Crystal & Symmetry & System & Method & Remark & Result \\
\hline
the reaction Ru(C2H5)(CO)2* → Ru(C2H5)(CO)* + CO* on Ru(10-15) & - & - & harmonic transition-state theory on r²SCAN+rVV10//rev-vdW-DF2 & the same calculation in rev-vdW-DF2 missed its lab check on barriers & log10 of the forward rate constant in s⁻¹ (200 °C) 12.0; log10 of the forward rate constant in s⁻¹ (300 °C) 12.2; log10 of the forward rate constant in s⁻¹ (400 °C) 12.3; log10 of the backward rate constant in s⁻¹ (300 °C, per site at unit coverages) 10.2 \\
second saddle point along the reaction coordinate for Si–O cleavage by HF$_{2}$⁻ in water (SiO$_{2}$ modeled as a Si(OH)$_{3}$-OSi(OH)$_{3}$ cluster) & - & no further explicit waters, etchant at 1 mol/L, associative path; at this point: Si-O breaks and H transfer & ωB97M-V/SMD//B3LYP-D4 & - & Si-O Wiberg bond order (bond to the leaving group) 0.27; intrinsic atomic orbital charge on the central Si 1.94 e; intrinsic atomic orbital charge on the leaving O -0.99 e \\
InGaZnO$_{4}$ & P2/m, No. 10 & Al$_{\mathrm{Ga}}$ center, Ga and Zn ordered in rows, charge 0, atom: O with 1 Al at 1.80 Å, 2 Zn at 1.98 Å and 1 Ga at 2.18 Å, 1.8 Å from the defect & DFT-r2SCAN & - & Bader charge of O (ground state) -1.44 e; change in the Bader charge of O (from the perfect crystal) -0.14 e \\
TaNBr$_{4}$* + HBr* formation from Ta(HBr)NBr$_{4}$* on the (10$\bar{1}$1) plane of ε-TaN with a terminating N layer & - & - & harmonic transition-state theory on optB88-vdW//rev-vdW-DF2 & the same calculation in rev-vdW-DF2 missed its lab check on barriers; the barrier may be too low, as DFT didn't follow the whole path & log10 of the forward rate constant in s⁻¹ (200 °C) 12.8; log10 of the forward rate constant in s⁻¹ (300 °C) 12.8; log10 of the forward rate constant in s⁻¹ (400 °C) 12.9; log10 of the backward rate constant in s⁻¹ (300 °C, per site at unit coverages) -4.8 \\
Ru adatom on freestanding 1H-MoS$_{2}$ (monolayer, ε = 2% biaxial tension) with one S vacancy on each side, nearest to each other & - & at the saddle point for penetration through the sheet & r²SCAN+rVV10 & - & distance from the sheet's mid-plane 0.00 Å; Bader charge of Ru -0.36 e; shortest Ru-Mo distance 2.25 Å; deformation energy of the sheet 2.72 eV \\
La,Nb co-doped antipolar orthorhombic Pbca ZrO$_{2}$ with 12.5% La and 12.5% Nb on the cation sites & - & zero external stress, random alloy modelled by one Zr$_{24}$La$_{4}$Nb$_{4}$O$_{64}$ SQS & DFT-PBEsol & not checked against measurements; the polar phase is strongly distorted & energy relative to the polar Pca21 phase 4.6 meV per formula unit \\
gaseous TeH & - & name: tellurium monohydride & r²SCAN-D4//ωB97X-D3(BJ) & this method's mean absolute error is over its lab check's limit & adiabatic electron affinity 1.99 eV \\
polar orthorhombic (Pca21) ZrO2 with Ce on 6.25% of the cation sites & - & (111) film at +3% biaxial strain, one quasi-random Zr30Ce2O64 cell & r²SCAN+rVV10 & - & mean Bader charge of Ce 2.42 e; mean Bader charge of Zr 2.69 e; mean Bader charge of O -1.34 e \\
gas-phase dissociation SiMe2Et⁻ → SiMe2⁻ + C2H5 & - & - & ωB97M-V//ωB97X-D3(BJ) & not checked against measurements & dissociation energy at 0 K 3.04 eV \\
the gas-phase dissociation La(SH)2⁺ → La(SH)⁺ + SH & - & - & ωB97M-V//ωB97X-D3(BJ) & not checked against measurements & dissociation energy at 0 K 3.78 eV \\
amorphous In-Ga-Zn oxide (In:Ga:Zn = 2:1:3) & - & Zn atom (bonded to 4 O; 3.21 Å from the defect) at interstitial H (charge -1; as a hydroxyl; nearest metals Zn at 2.4 Å, Zn at 2.6 Å, In at 2.7 Å, In at 2.7 Å and Zn at 2.8 Å) & HSE06 on r²SCAN geometries & such values missed their lab check; a learned potential made the glass; it may ionize in a larger cell; metals trap two of the electrons, and in HSE06 such forms are almost never as stable as charge +1; includes a lasting rearrangement of the glass & quadrupole coupling C_Q of ⁶⁷Zn 6.5 MHz \\
a-SiO$_{2}$ with 4.1 surface OH sites per nm² & - & band of the O-H stretch of hydrogen-bonded OH bonded to Mo and Si (one mode per cell) at the reacting site before the step O-H* + O-MoCl4* → (O)2MoCl3* + HCl (earlier: MoCl5 binds at O-H and loses Cl as HCl), supercell cross-section 1.5 nm² & DFT-PBEsol & such values missed their lab check in r2SCAN+rVV10; one small patch, and a learned potential made the glass & harmonic wavenumber 2927 cm-1 \\
an adlayer of SiH on Rh(111) & - & 1.01 nm² cell & RPBE//rev-vdW-DF2 & the surface itself rearranges & mean formation energy per adsorbate (11.9 per nm², against SiH4(g) and H2(g)) -1.07 eV \\
Al_Ga-F complex near the a-Al$_{2}$O$_{3}$/a-InGaZnO$_{4}$ interface & - & distance from interface 1 into the amorphous InGaZnO$_{4}$: 2.2 Å & TASK & one site in one model; one charge is only metastable; the glass itself may hold the carrier; an unsure charge correction; the same calculation in HSE06 missed its lab check & transition level above valence band of amorphous InGaZnO4 (+1/-1) -0.27 eV; transition level above valence band of amorphous InGaZnO4 (0/-1) -0.64 eV \\
amorphous In-Zn oxide (In:Zn = 1:3) & - & In atom (neighbours O at 2.04, 2.07, 2.08 and 2.10 Å; nearest metal Zn at 3.10 Å; 2.45 Å from the defect) at an O vacancy (charge +1; the missing O was bonded to 2 In and 2 Zn; nearest metals Zn at 1.8 Å, Zn at 2.3 Å, In at 2.4 Å, In at 2.6 Å and Zn at 2.8 Å) & HSE06 on r²SCAN geometries & a learned potential made the glass; it may ionize in a larger cell; this form is never the stable one in HSE06 & net s spin on the atom (in its PAW sphere) 0.007 electrons; net p spin on the atom (in its PAW sphere) 0.002 electrons; net d spin on the atom (in its PAW sphere) 0.002 electrons \\
clean C54-TiSi$_{2}$(001) slab & - & surface Ti atom (bonded to H and 7 Si, and to C of the adsorbate; level with the adsorbate-free surface's top heavy atom) beside intact adsorbed SiMe3(NHSiMe3), adsorbed at a surface density of 0.64 × 10¹⁴ per cm² & r²SCAN+rVV10 & the thin slab distorts; the surface is metastable, as it has a lower form; a bond of the surface opens & bond length Ti-H 2.20 Å; shortest bond length Ti-Si 2.56 Å; longest bond length Ti-Si 2.86 Å; bond length Ti-C (to the adsorbate) 2.59 Å \\
SiH$_{3}$SiHSiH$_{3}$* decomposition to SiH$_{3}$SiH* + SiH$_{3}$* on an Si-terminated IrSi(011) slab with axes labelled so that b < a < c & - & - & optB88-vdW//rev-vdW-DF2 & the same calculation in rev-vdW-DF2 missed its lab check; an adsorbate has partly split & activation barrier from the adsorbed reactant 0.62 eV \\
gas-phase ion-pair formation e⁻ + GeCl2(SMe2) → GeCl2⁻ + Me2S⁺ + e⁻ & - & - & ωB97M-V//ωB97X-D3(BJ) & not checked against measurements & thermochemical threshold energy at 0 K 7.93 eV \\
amorphous Si3N4 with 4.3 NH2 and 4.3 NH per nm² & - & tetrakis(dimethylamido)hafnium adsorbed on a full inhibitor layer of butyltrihydroxysilane (bound by Si(nBu)(OH)3 + NH2* → SiC4H11O3* + NH3; 3.4 per nm²), less one molecule per cell,, 1.16 nm² cell & r²SCAN+rVV10 & one patch of a glass that a learned potential made; the reference layer relaxed to a lower form; the slab has a lower form & shortest distance from the molecule's N to an inhibitor's H 1.77 Å; height of the precursor's Hf above the undisturbed layer's top heavy atom -0.8 Å; net Bader charge of the adsorbed molecule 0.08 e \\
baddeleyite-type HfO$_{2}$ & - & N$_{\mathrm{O}}$ center, Wyckoff position 4e, coordinated by 3 Hf and 1 O at an average distance of 2.19 Å & DD-RSH-CAM & - & distance from the N atom to its nearest neighbour, O (charge +2) 1.38 Å; displacement of the N atom from the lattice site (charge +2) 0.66 Å; distance from the N atom to its nearest neighbour, O (charge +1) 1.50 Å; displacement of the N atom from the lattice site (charge +1) 0.54 Å; distance from the N atom to its nearest neighbour, Hf (charge 0) 2.11 Å; displacement of the N atom from the lattice site (charge 0) 0.05 Å \\
bare W(110) & - & reaction Hf(NMe2)4 → Hf(NMe2)3* + NMe2* (Hf(NMe2)4 = tetrakis(dimethylamido)hafnium) at a full inhibitor layer of butylamine (bound by BuNH2 → C4H10N* + ½ H2; 6.1 per nm²), less one molecule per cell,, 1.48 nm² cell & rev-vdW-DF2//r²SCAN+rVV10 & not checked against measurements; from a constrained structure, not a true saddle & transition-state energy (relative to the separated reactants) 6.28 eV; activation barrier (from the adsorbed state) 6.80 eV; shift of the transition-state energy by the inhibitor (inhibited less uninhibited surface, each at its best site) 9.28 eV \\
gas-phase dissociative ionization e⁻ + NiCp(OH) → Ni(OH)⁺ + Cp + 2 e⁻ & - & - & PBE0-D3(BJ)//ωB97X-D3(BJ) & not checked against measurements & thermochemical threshold energy at 0 K 11.79 eV \\
zinc-blende Si$_{0.5}$Ge$_{0.5}$ & - & V$_{\mathrm{Ge}}$-V$_{\mathrm{Si}}$, an ordered alloy, charge +1, spin 1/2, about Cs symmetry, nucleus: Ge with 3 Si at 2.38 to 2.40 Å, 6.11 Å from the atom with the most spin & r²SCAN on HSE06 geometries & - & net spin on the atom (in its Voronoi cell) 0.266 electrons \\
amorphous In-Ga-Zn oxide (In:Ga:Zn = 1:3:6) & - & Zn atom (bonded to 4 O; 3.70 Å from the defect) at an O vacancy holding two H (charge +2; as one H on metal and a hydroxyl; the missing O was bonded to 1 Ga and 3 Zn; nearest metals Ga at 1.7 Å, Zn at 2.0 Å, Zn at 2.1 Å, Zn at 2.4 Å and Ga at 3.3 Å) & DFT-r2SCAN & not checked against measurements; a learned potential made the glass; includes a lasting rearrangement of the glass; without the cell's charged background, about 0.2 eV higher per unit of positive charge; with the core hole its sign may differ & initial-state Zn 1s binding-energy shift (relative to its element's mean in the defect-free film) -0.03 eV; initial-state Zn 1s binding-energy shift (relative to the same atom without the defect) 0.22 eV \\